Relaxed structures from a DFT study of Mn on Ta's site in Ta2O5 (C2/c)

They can include metastable forms and reference structures, such as a clean host or a free molecule. Learned potentials proposed many of the starting structures, and made any amorphous part.

A periodic cell (MnO50Ta19, charge +2), relaxed in DD-RSH-CAM with forces of up to 0.12 eV/Å left:
70
Lattice="6.4114 -7.3006 0.0282 -7.7548 -2.4335 5.341 -5.068 -7.3006 -5.3974" pbc="T T T"
Ta -0.912 -13.309 -4.155
O -5.253 -6.718 -4.007
Ta -3.656 -10.885 -3.937
Mn -3.524 -5.966 -3.691
O -1.771 -10.063 -3.359
O -1.782 -14.924 -3.349
O 2.144 -11.909 -2.807
O -4.272 -9.452 -2.814
O -0.795 -12.423 -2.585
O -7.227 -10.003 -2.606
O -0.793 -7.569 -2.591
O -3.289 -11.825 -2.06
O -3.318 -6.918 -2.062
O 3.142 -9.408 -2.006
Ta -7.871 -8.541 -1.505
Ta -1.42 -6.095 -1.458
Ta -1.409 -10.903 -1.435
O -6.097 -7.864 -1.382
O 0.343 -5.413 -1.36
Ta -4.228 -13.31 -1.302
O -6.056 -12.799 -1.322
O 0.358 -10.289 -1.337
Ta 2.116 -6.087 -1.29
Ta 2.153 -10.94 -1.235
Ta -4.308 -8.486 -1.25
O -2.56 -14.321 -0.672
O -8.874 -11.85 -0.697
O -2.458 -9.4 -0.7
O 3.963 -6.977 -0.652
O -2.452 -4.539 -0.679
O -4.947 -9.996 -0.155
O 1.478 -7.525 -0.093
O -4.934 -5.134 -0.141
O 1.489 -2.593 -0.061
O -4.973 -14.953 -0.01
O -7.826 -14.396 0.067
O -1.493 -11.943 0.067
O -8.021 -9.494 0.076
O -1.483 -7.055 0.088
O -1.463 -2.181 0.111
O -3.96 -12.517 0.636
O -3.961 -7.644 0.629
O -3.955 -2.766 0.638
O -10.391 -9.961 0.664
O 2.472 -5.177 0.7
Ta -8.434 -11.022 1.227
Ta -2.103 -8.531 1.232
Ta -8.531 -6.097 1.203
Ta -2.124 -3.675 1.224
O -6.698 -11.645 1.326
O -0.332 -9.192 1.319
O -6.756 -6.767 1.282
O -0.333 -4.306 1.343
Ta -4.902 -10.955 1.4
Ta 1.437 -8.52 1.428
Ta -4.97 -6.114 1.386
O -3.13 -10.073 1.98
O -9.591 -7.648 1.98
O -3.137 -5.202 2.012
O -5.623 -9.49 2.527
O -5.656 -4.633 2.509
O 0.793 -7.073 2.614
O -8.556 -5.132 2.74
O -2.148 -7.556 2.768
O -4.628 -6.975 3.342
O -4.645 -2.12 3.323
Ta -2.792 -10.955 3.935
Ta -2.786 -6.09 3.911
O -1.009 -10.295 4.019
Ta -5.646 -3.66 4.013

A periodic cell (MnO50Ta19, charge +2), relaxed in HSE06 with forces of up to 0.11 eV/Å left:
70
Lattice="6.4114 -7.3006 0.0282 -7.7548 -2.4335 5.341 -5.068 -7.3006 -5.3974" pbc="T T T"
Ta -0.894 -13.33 -4.167
Ta -3.632 -10.867 -3.965
O -5.277 -6.684 -3.989
Mn -3.766 -6.043 -3.959
O -1.775 -14.934 -3.363
O -1.771 -10.064 -3.381
O 2.223 -12.06 -2.798
O -4.297 -9.444 -2.848
O -0.775 -12.417 -2.599
O -7.217 -10.002 -2.595
O -0.764 -7.595 -2.577
O -3.272 -11.803 -2.073
O 3.158 -9.442 -2.006
O -3.304 -6.955 -1.958
Ta -7.86 -8.531 -1.481
Ta -1.467 -6.104 -1.503
Ta -1.386 -10.906 -1.42
O 0.4 -10.288 -1.363
O -6.097 -7.841 -1.355
O 0.327 -5.397 -1.37
Ta -4.202 -13.257 -1.32
O -6.049 -12.745 -1.342
Ta -4.291 -8.469 -1.277
Ta 2.091 -6.068 -1.291
Ta 2.186 -10.959 -1.216
O -2.556 -14.305 -0.688
O -8.906 -11.807 -0.696
O -2.447 -9.404 -0.701
O 3.96 -6.972 -0.672
O -2.43 -4.527 -0.665
O -4.939 -10.03 -0.166
O -4.934 -5.167 -0.168
O 1.461 -7.525 -0.1
O 1.47 -2.589 -0.108
O -5.074 -14.897 0.106
O -7.812 -14.372 0.067
O -1.485 -11.946 0.067
O -7.992 -9.496 0.099
O -1.469 -7.046 0.099
O -1.442 -2.162 0.137
O -3.973 -12.565 0.64
O -3.961 -2.786 0.619
O -3.964 -7.679 0.661
O 2.48 -5.179 0.693
O -10.609 -9.755 0.914
Ta -8.394 -11.035 1.231
Ta -2.082 -8.517 1.219
Ta -8.539 -6.145 1.24
Ta -2.087 -3.68 1.23
O -6.69 -11.706 1.337
O -0.32 -9.231 1.319
O -6.746 -6.808 1.284
O -0.308 -4.342 1.349
Ta -4.884 -10.941 1.404
Ta 1.443 -8.521 1.428
Ta -4.966 -6.152 1.374
O -3.121 -10.082 1.979
O -9.545 -7.63 1.987
O -3.144 -5.197 2.007
O -5.694 -4.607 2.448
O -5.645 -9.497 2.519
O 0.777 -7.081 2.626
O -2.129 -7.553 2.786
O -8.518 -5.116 2.756
O -4.635 -6.951 3.344
O -4.644 -2.113 3.338
Ta -2.765 -10.942 3.935
Ta -2.771 -6.073 3.896
O -0.994 -10.237 4.034
Ta -5.637 -3.673 3.96

A periodic cell (MnO50Ta19, charge +1, atomic moments summing to 2.9 μB), relaxed in HSE06 with forces of up to 0.12 eV/Å left:
70
Lattice="6.4114 -7.3006 0.0282 -7.7548 -2.4335 5.341 -5.068 -7.3006 -5.3974" pbc="T T T"
Ta -0.655 -13.423 -4.125
Ta -3.613 -10.971 -3.985
O -5.291 -6.689 -3.989
Mn -3.615 -5.977 -3.722
O -1.76 -14.941 -3.351
O -1.789 -10.067 -3.375
O 2.124 -11.888 -2.816
O -4.291 -9.477 -2.837
O -0.792 -12.405 -2.589
O -7.206 -10.022 -2.582
O -0.782 -7.571 -2.578
O -3.322 -6.914 -2.056
O -3.304 -11.818 -2.044
O 3.146 -9.394 -1.987
Ta -7.86 -8.527 -1.505
Ta -1.432 -6.078 -1.47
Ta -1.407 -10.933 -1.448
O 0.34 -5.381 -1.362
Ta -4.247 -13.301 -1.287
O -6.066 -12.757 -1.323
O 0.351 -10.241 -1.33
Ta -4.292 -8.501 -1.3
O -6.101 -7.849 -1.344
Ta 2.139 -10.925 -1.227
Ta 2.123 -6.053 -1.228
O -2.566 -14.319 -0.669
O -8.877 -11.832 -0.719
O -2.468 -9.398 -0.716
O -2.452 -4.524 -0.692
O 3.98 -6.96 -0.639
O -4.965 -9.997 -0.157
O -4.952 -5.138 -0.161
O 1.463 -7.54 -0.109
O 1.463 -2.606 -0.089
O -4.945 -14.965 -0.022
O -7.853 -14.347 0.08
O -1.484 -11.947 0.081
O -8.019 -9.482 0.093
O -1.473 -7.045 0.086
O -1.443 -2.166 0.135
O -3.957 -7.651 0.643
O -3.949 -2.769 0.649
O -3.96 -12.512 0.658
O -10.392 -10.017 0.654
O 2.463 -5.176 0.673
Ta -8.46 -11.021 1.228
Ta -2.107 -8.532 1.226
Ta -8.549 -6.114 1.221
Ta -2.112 -3.685 1.232
O -6.711 -11.667 1.331
O -0.326 -9.21 1.317
O -6.767 -6.799 1.282
O -0.328 -4.349 1.33
Ta -4.927 -10.931 1.413
Ta 1.444 -8.513 1.439
Ta -4.979 -6.131 1.378
O -3.12 -10.08 1.98
O -9.604 -7.655 1.966
O -3.139 -5.206 1.984
O -5.665 -4.629 2.495
O -5.613 -9.476 2.557
O 0.779 -7.059 2.605
O -2.13 -7.558 2.777
O -8.542 -5.145 2.769
O -4.626 -6.957 3.332
O -4.638 -2.113 3.321
Ta -2.79 -10.945 3.939
Ta -2.804 -6.077 3.915
O -1.013 -10.255 3.981
Ta -5.657 -3.644 4.014

A periodic cell (MnO50Ta19, atomic moments summing to 2.1 μB), relaxed in HSE06 with forces of up to 0.16 eV/Å left:
70
Lattice="6.4114 -7.3006 0.0282 -7.7548 -2.4335 5.341 -5.068 -7.3006 -5.3974" pbc="T T T"
Ta -0.637 -13.437 -4.122
Ta -3.614 -10.964 -3.995
O -5.28 -6.716 -4.017
Mn -3.548 -6.086 -3.783
O -1.756 -14.935 -3.378
O -1.801 -10.069 -3.372
O 2.162 -11.955 -2.828
O -4.293 -9.49 -2.823
O -0.783 -12.413 -2.588
O -7.194 -10.008 -2.596
O -0.776 -7.561 -2.56
O -3.291 -6.943 -2.053
O -3.302 -11.829 -2.041
O 3.124 -9.406 -2.007
Ta -1.409 -10.925 -1.46
Ta -7.845 -8.524 -1.498
Ta -1.436 -6.077 -1.455
O -6.082 -7.807 -1.384
Ta -4.238 -13.309 -1.29
O -6.058 -12.761 -1.313
Ta 2.141 -10.974 -1.278
O 0.356 -10.261 -1.349
Ta -4.296 -8.496 -1.291
O 0.341 -5.377 -1.349
Ta 2.123 -6.053 -1.214
O -2.56 -14.317 -0.668
O -8.876 -11.827 -0.715
O -2.457 -9.393 -0.708
O -2.453 -4.523 -0.695
O 3.978 -6.958 -0.642
O -4.944 -15.006 -0.054
O -4.963 -9.983 -0.148
O 1.46 -7.544 -0.104
O -4.956 -5.126 -0.142
O 1.434 -2.68 -0.134
O -7.853 -14.349 0.085
O -1.495 -11.944 0.072
O -7.858 -9.458 0.077
O -1.474 -7.035 0.101
O -1.458 -2.169 0.11
O -10.372 -10.044 0.633
O -3.957 -2.774 0.64
O -3.986 -12.521 0.662
O -3.963 -7.629 0.656
O 2.466 -5.187 0.684
Ta -8.586 -10.926 1.198
Ta -2.138 -8.532 1.241
Ta -8.563 -6.111 1.213
Ta -2.116 -3.674 1.229
O -6.779 -11.62 1.299
O -0.339 -9.197 1.32
O -6.768 -6.769 1.301
O -0.338 -4.35 1.337
Ta -5.01 -10.953 1.407
Ta 1.446 -8.538 1.438
Ta -4.989 -6.076 1.428
O -3.134 -10.075 1.987
O -9.575 -7.668 1.957
O -3.121 -5.201 1.994
O -5.614 -9.479 2.571
O 0.784 -7.061 2.603
O -5.621 -4.601 2.571
O -2.133 -7.552 2.789
O -8.551 -5.14 2.762
O -4.619 -6.957 3.348
O -4.622 -2.093 3.327
Ta -2.808 -10.94 3.914
Ta -2.801 -6.066 3.935
O -1.031 -10.242 3.992
Ta -5.668 -3.581 4.127
